SevenNet-l3i5 (machine-learned potential) gives Mg2Cd3S5 (R-3m) a volume of 19.8 Å³ per atom.
PBEsol predicts that CsHNaP (P3m1) has a volume of 26.3 Å³ per atom.
AM05 gives Pb₅S₄Se (I4/mmm) a volume of 26.4 Å³ per atom.
PET-OMat-S (machine-learned potential) predicts that HgLi₂SeSnTe₃ (Cm) (under uniaxial strain of +1.6% in the [010] direction) has a volume of 32.1 Å³ per atom.